We ran r2SCAN+rVV10 on the band of the umbrella of GeH3 bonded to Ge (mixed with the umbrella of GeH3 bonded to Si; one mode per cell) at the reacting site after the step Ge2H6(g) → GeH3* + GeH3* (at two bonded surface atoms (bare Si and bare Ge)) on Si(110) with adsorbed H covering the rest of the surface (1.3 nm² cell) (remark: the product may have lower forms) and found that its participation of the named motion in the band is 68 %.

We ran r2SCAN+rVV10 on the band of the Hf-O stretch of OH bonded to Hf (mixed with the motion of the slab's own bonds; the higher in wavenumber of 2 such; one mode per cell) at the reacting site before the step O-Hf(C5H5)(OH)2* + H2O → O-Hf(OH)3* + CpH (earlier: HfCp(NMe2)3 binds at O-H and loses NMe2 as HNMe2, then H2O replaces the grafted group's NMe2 with OH, releasing HNMe2 (twice)) on hydroxylated α-cristobalite SiO₂(101) (single silanols, 4.9 OH/nm²) (1.6 nm² cell) (remark: less sure, as it couples to atoms that were held) and found that its participation of the named motion in the band is 47 %.

We ran r2SCAN+rVV10 on the band of the rock of CH3 bonded to N (mixed with the antisymmetric N-C stretch of CH3 bonded to N; the 2nd highest in wavenumber of 3 such; 6 modes per cell) at the reacting site after the step Ti(NMe2)4 → Ti(NMe2)3* + NMe2* on adsorbate-free Ir(111) (1.0 nm² cell) (remark: the product may have lower forms) and found that its participation of the named motion in the band is 71 %.

When the band of the umbrella of CH3 bonded to N (mixed with the antisymmetric deformation of CH3 bonded to Si; 2 modes per cell) at the reacting site after the step SiMe3* → SiMe2* + Me* (earlier: SiMe3(NMe2) dissociates at its bond to NMe2) on bare Ru(0001) (1.0 nm² cell) is calculated with r2SCAN+rVV10 (remark: the product may have lower forms), the participation of the named motion in the band is 63 %.

We ran r2SCAN+rVV10 on the band of the skeletal bend at Hf bonded to Ge and three N (mixed with the skeletal bend at N bonded to two C and Hf; torsion of CH3 bonded to N; one mode per cell) at the reacting site after the step Ge-H* + Hf(NMe2)4 → Ge-Hf(NMe2)3* + HNMe2 on hydrogen-terminated germanium (111) with one hydrogen atom on every surface atom (1.2 nm² cell) (remark: the product may have lower forms) and found that its participation of the named motion in the band is 36 %.

When the band of the wag of CH2 bonded to two C (mixed with the bend of CH bonded to two C and Ru; C-C stretch of CH bonded to two C and Ru; one mode per cell) at the reacting site after the step O-H* + Ru(EtCp)(dmpd) → O-Ru(EtCp)* + Hdmpd (dmpd = 2,4-dimethylpentadienyl) on hydroxylated (1̄11)-oriented monoclinic HfO₂ surface with 2.3 × 10¹⁴ terminal and 2.3 × 10¹⁴ bridging OH per cm² (1.3 nm² cell) is calculated with r2SCAN+rVV10 (remark: the product may have lower forms), the participation of the named motion in the band is 31 %.

When the band of the rock of CH3 bonded to C (mixed with the wag of CH2 bonded to C and Zn; the 4th highest in wavenumber of 5 such; 2 modes per cell) at the reacting site after the step ZnEt2 → ZnEt* + Et* on adsorbate-free Mo(110) (1.1 nm² cell) is calculated with r2SCAN+rVV10 (remark: the product may have lower forms), the participation of the named motion in the band is 63 %.

When the band of the Al-O stretch of O bonded to two Al and Hf (one mode per cell) at the reacting site after the step HfCl4 → HfCl3* + Cl* on bare (0001) surface of α-Al₂O₃ (1.4 nm² cell) is calculated with r2SCAN+rVV10 (remark: other bonds also changed, which the equation doesn't show; the product may have lower forms; less sure, as it couples to atoms that were held), the participation of the named motion in the band is 67 %.

When the band of the bend of OH bonded to Al and Hf (the lower in wavenumber of 2 such; one mode per cell) at the reacting site after the step O-H* + HfCl4 → O-HfCl3* + HCl on AlN(10-10), with one OH on each top Al and one H on each top N (0.9 nm² cell) is calculated with r2SCAN+rVV10 (remark: the product may have lower forms; less sure, as it couples to atoms that were held), the participation of the named motion in the band is 70 %.

We ran r2SCAN+rVV10 on the band of the rock of CH3 bonded to Si (mixed with the Si-N stretch of NH2 bonded to Si; the highest in wavenumber of 3 such; 3 modes per cell) at the reacting site after the step N-H* + SiMe3Cl → N-SiMe3* + HCl on β-Si3N4(0001) with 6.0 NH2 and 6.0 NH per nm² (1.5 nm² cell) (remark: the product may have lower forms) and found that its participation of the named motion in the band is 59 %.

We ran r2SCAN+rVV10 on the band of the wag of CH2 bonded to C and O (mixed with the umbrella of CH3 bonded to C; 3 modes per cell) at the reacting site after the step O-H* + Si(OEt)4 → O-Si(OEt)3* + EtOH on amorphous InGaZnO₄ with a surface OH density of 6.9 nm⁻² (1.2 nm² cell) (remark: one small patch, and a learned potential made the glass; the product may have lower forms) and found that its participation of the named motion in the band is 58 %.